DFT results

amorphous InZnO_x (In/Zn = 1/5), O atom (bonded to 1 In and 3 Zn at 1.95 to 2.22 Å), quenched, defect-free, sample ID 3; LAK on r2SCAN geometries (remark: such values missed their lab check; a learned potential made the glass); ¹⁷O quadrupolar coupling constant C_Q: -2.01 MHz
hexagonal gallium nitride, P–Ga defect pair (P_N–Ga_i), total magnetic moment 0 μB for q = +3 and 1 μB for q = +2, metastable configuration at q = +2; DD-r2SCAN (remark: one charge is never the lowest (negative U); from an extrapolated curve; such barriers missed their lab check, and real ones can be far lower); classical e⁻ capture barrier (CCD curve crossing, q_initial = +3): 0.20 eV
pristine (-111) facet of monoclinic-phase ZrO2, ordered monolayer of the amine C10H6F17N (R-NH2 → RNH2*, R = 1H,1H,2H,2H-perfluorodecyl), molecules packed at 3.38 per nm², 3 to a cell; BEEF-vdW on rev-vdW-DF2 geometries (remark: this kind of calculation missed its lab check; such changes were mostly too negative); ΔΦ (vacuum level shift, no band bending): -1.00 eV
gas-phase dissociative ionization e⁻ + VHEt3 → VEt3⁺ (rearranged) + H + 2 e⁻; r2SCAN-D4//ωB97X-D3(BJ) (remark: not checked against measurements); 0 K thermochemical limit for the reaction: 8.33 eV
Pd(111) (clean surface), ordered monolayer of the amine C18H39N (R-NH2 → RNH2*, R = octadecyl), molecules packed at 5.09 per nm², 1 to a cell; rev-vdW-DF2 (remark: r2SCAN+rVV10's magnetism here may be an artefact); number of gauche defects in the chains: 0 per cell; average number of bonds to the surface: 1 per molecule; bond distance between the adsorbate N and the surface Pd: 2.20 Å
H3O⁺-assisted cleavage of the Ge–O bond by HF in water for the Ge(OGeH3)2(OH)-OGeH3 cluster model of GeO2, reactants plus 3 explicit H2O, preformed etchant complex conc. 1 M, associative mechanism; ωB97M-V/C-PCM//B3LYP-D4 (remark: this method missed its lab check); activation free energy at 25 °C (largest rise from the reactants or any earlier minimum): 34.9 kJ/mol; log10 of the Eyring rate constant per bond (s⁻¹) at 25 °C and 1 M preassociated etchant: 6.7
InSb(110) clean surface, reaction CBr4(g) → CBr3* + Br* (dissociative adsorption; CBr3 goes to the Sb atom and Br to the In atom) at two bonded surface atoms (bare In and bare Sb), cell cross-section 1.80 nm² parallel to the surface; RPBE//r2SCAN+rVV10 (remark: r2SCAN+rVV10 missed its lab check on barriers; its electronic state is in doubt); activation barrier relative to an intermediate: 0.56 eV; apparent barrier referenced to separated reactants: 0.58 eV; reverse barrier (largest rise from a minimum to a saddle): 1.60 eV
fluorinated monoclinic HfO2(-111), with 18.3 F per nm², surface F atom (bonded to 2 Hf; 2.6 Å below the adsorbate-free surface's top heavy atom; one of 3 alike) beside intact adsorbed Sn(NMe2)4, coverage 0.76 per nm²; HSE06 ΔSCF on r2SCAN+rVV10 geometries (remark: its lab check passed, but had no case like this; the surface is metastable, as it has a lower form; a bond of the surface opens); F 1s binding energy (referenced to the vacuum level of the adsorbate-free surface, calibrated to one measured line): 692.55 eV
bare (001) surface of C54-TiSi2, surface Ti atom (bonded to 8 Si, and to N and Zr of the adsorbate; 0.2 Å above the adsorbate-free surface's top heavy atom) beside reacted ZrCp(NMe2)3 (split into C9H17N2Zr (on Si and Ti) and C2H6N (on Ti)), at a coverage of 0.64/nm²; r2SCAN ΔSCF on r2SCAN+rVV10 geometries (remark: its lab check passed, but had no case like this; the thin slab distorts; the surface is metastable, as it has a lower form; other products may be lower); Ti 2p3/2 binding energy shift relative to the substrate peak: 0.93 eV; Ti 2p3/2 CLS in the initial-state approximation, relative to the substrate peak: 1.22 eV; final-state relaxation term in BE(Ti 2p3/2) − BE(substrate Ti 2p3/2): -0.29 eV
iridium oxide in P42/mnm, tetragonal, Sn diffusing by the vacancy mechanism, on the Ir sublattice, in a pair with one Ir vacancy; r2SCAN (remark: not checked against measurements; a structure wasn't relaxed in its final electronic state); E_b(solute–vacancy), with E_b > 0 for attraction: 0.03 eV
attack of H3PO4(aq) that breaks the Si–N bond of Si(NH2)3-NH2 (a cluster representing silicon nitride), 4 extra explicit H2O, [etchant] = 1 M, associative pathway; ωB97M-V/SMD//B3LYP-D4 (remark: this method missed its lab check; ωB97M-V's Si-N barriers are far below those from measured etch rates); activation free energy at 25 °C (largest rise from the reactants or any earlier minimum): 49.6 kJ/mol; per-bond log10 TST rate (rate in s⁻¹) for 1 M etchant at T = 25 °C: 4.1
amorphous In-Ga-Zn oxide (In:Ga:Zn = 1:3:6), O vacancy holding one H (charge 0; with one electron trapped on metals); HSE06 on r2SCAN geometries (remark: not checked against measurements; a learned potential made the glass; such forms are almost never the stable ones; some sites may ionize in a larger cell); mean overall electron spin resonance rms line width due to In, Ga and H hyperfine structure across 28 sites: 140.9 mT; standard deviation σ of the entire electron paramagnetic resonance spectrum due to indium, gallium and hydrogen hyperfine splittings, smallest of 28 sites: 2.7 mT; square root of the second central moment of the full In, Ga and H EPR hyperfine pattern, maximum over 28 sites: 719.4 mT; 1σ spread among 28 sites in the standard deviation of the whole electron spin resonance pattern due to indium, gallium and hydrogen hyperfine splittings: 198.3 mT
Si(100)-(2×1):Cl with Cl–Si–Si–Cl dimers, surface Si atom (bonded to 3 Si, and to I of the adsorbate; 1.9 Å below the adsorbate-free surface's top heavy atom) beside reacted TiI4 (split into ClI3Ti (with Cl from the slab, with no bond to the surface) and I (on Si)), at a coverage of 0.85/nm²; HSE06 ΔSCF on r2SCAN+rVV10 geometries (remark: its lab check passed, but had no case like this; other products may be lower); Si 2p3/2 binding energy (referenced to the vacuum level of the adsorbate-free surface, calibrated to one measured line): 105.70 eV; Si 2p3/2 binding energy shift relative to the substrate peak: 0.63 eV
ZrSiO4 in I41/amd, interstitial H, charge 0, spin 1/2, about C1 symmetry, nucleus: O with 1 Si at 1.61 Å and 2 Zr at 2.19 Å, 2.19 Å from the atom with the most spin; PBEsol on HSE06 geometries (remark: this charge is never the stable one); ¹⁷O isotropic hyperfine coupling constant: 5.43 MHz; uniaxial hyperfine constant b of the oxygen-17 nucleus (A∥ = a + 2b): -0.93 MHz; Voronoi spin population of the atom: 0.032 electrons
aqueous cleavage of the Si-N bond of the silicon oxynitride cluster model Si(OSiH3)2(NH2)-NHSiH3 by HF2⁻ with NH4⁺, reactants plus 3 explicit H2O, preformed etchant complex conc. 1 M, associative mechanism; ωB97M-V/C-PCM//B3LYP-D4 (remark: this method missed its lab check); Gibbs energy ΔG at 25 °C of the third intermediate (an adduct) referenced to infinitely separated reactants: -22.3 kJ/mol; free energy of the Si–N bond-breaking transition state TS4 relative to the isolated reactants at 25 °C: -0.4 kJ/mol; product-complex free energy at 25 °C, referenced to the free reactants: -40.7 kJ/mol
reaction Ru(CH3)Cp(CO)2* → Ru(CH3)Cp(CO)* + CO* on Ru(0001) precovered with 6.3 CH3 per nm², 1.59 nm² of surface per periodic cell; harmonic transition-state theory on rev-vdW-DF2 (remark: this method missed its lab check on clean surfaces' barriers; the layer rearranges into a higher form than its reference, and a lower one may exist; the search may have missed a lower arrangement of the layer; any barrier to entering the layer is left out; may be too fast, as any rise to the separated fragments isn't counted); log10(s_r) at 300 °C, with s_r the reactive sticking coefficient without blocking by the layer: -0.2
glassy Al2SiO5, one Kr atom, at one cell's bottleneck, in a ring of 3 Al, 4 Si and 7 O atoms, centred 0.95 Å from the nearest atom of the undisturbed glass, closest contact Kr to Al 2.56 Å, at the transition state; r2SCAN+rVV10 (remark: a learned potential made the glass; bonds of the glass change); largest harmonic wavenumber of the guest species with the host immobilized: 190 cm^-1; 2nd highest harmonic eigenfrequency of the guest with the glass immobilised: 150 cm^-1
a single Pd adatom on bare AlN(10-10); HSE06//r2SCAN+rVV10 (remark: the same calculation in r2SCAN+rVV10 missed its lab check on barriers); hopping barrier along the easiest diffusion direction: 0.518 eV; second-lowest directional hopping barrier for surface diffusion: 0.781 eV
HNMe2 adsorbed on Ge(111), with one Cl on each top Ge atom, coverage 0.80 × 10¹⁴ cm⁻², molecular state; HSE06-D3//r2SCAN+rVV10 (remark: not checked against measurements; the gap nearly closes, so it's sensitive to the cell and method); ΔE_ads (negative means binding): -0.25 eV
amorphous Ta2O5, one Ne atom; transition-state theory on PBE0-D3(BJ) on r2SCAN+rVV10 geometries (remark: not checked against measurements; a learned potential made the glass; uncertain by an order of magnitude or more; a real film may be far more permeable; in some cells the top is approximate, as no saddle converged, or the barrier is only a lower bound for its path); log10 of the permeability coefficient in mol/(m·s·Pa) at infinite dilution and 25 °C, median over 5 simulation cells: -39.5; log10 of the permeability coefficient in mol/(m·s·Pa) at infinite dilution and 200 °C, median over 5 simulation cells: -30.1; log10 of the permeability coefficient in mol/(m·s·Pa) at infinite dilution and 400 °C, median over 5 simulation cells: -25.3
adsorbate-free Al (111) facet, surface Al atom (bonded to 9 Al, and to C of the adsorbate; level with the adsorbate-free surface's top heavy atom) beside the adsorbed product of the step Ni(CO)4 → Ni(CO)3* + CO*, at a coverage of 0.91/nm²; PBEsol ΔSCF on r2SCAN+rVV10 geometries (remark: its lab check passed, but had no case like this; the product may have lower forms); Al 2p3/2 core-level binding energy (CLBE, Fermi-level reference, aligned to one measured peak): 72.87 eV; Al 2p3/2 binding energy shift relative to the substrate peak: 0.23 eV
amorphous GaZnO_x (Ga/Zn = 1/1), O atom (bonded to 1 Ga and 3 Zn; 3.46 Å from the defect) at an O vacancy with one H 2.2 Å away (charge -1; as H on metal; the missing O was bonded to 1 Ga and 3 Zn; the metals nearest to the vacant site are Ga at 1.5 Å, Zn at 1.7 Å, Zn at 1.8 Å, Zn at 2.0 Å and Ga at 3.3 Å); r2SCAN (remark: such values missed their lab check; a learned potential made the glass; metals trap two of the electrons); ¹⁷O quadrupolar coupling constant C_Q: -3.04 MHz; EFG asymmetry parameter η: 0.79
gas-phase reaction Mo(MeCp)(CO)(NO) + SiF(OH)(OSiH3)2 → MoH(OSiF(OSiH3)2)(MeCp)(CO)(NO), second reactant: a molecular model of a silanol beside a fluoride; surface modeled: silica; r2SCAN-D4//ωB97X-D3(BJ) (remark: not checked against measurements; the path may end in a higher isomer of the product); 298 K reaction enthalpy: -139.4 kJ/mol
silanol-terminated α-quartz SiO2(0001) slab (geminal SiOH: 9.7 nm⁻²), B atom (bonded to 3 H, and to O of the surface) of intact adsorbed BH3, at a coverage of 0.70/nm²; r2SCAN ΔSCF on r2SCAN+rVV10 geometries (remark: its lab check passed, but had no case like this); B 1s binding energy (referenced to the vacuum level of the adsorbate-free surface, calibrated to one measured line): 194.67 eV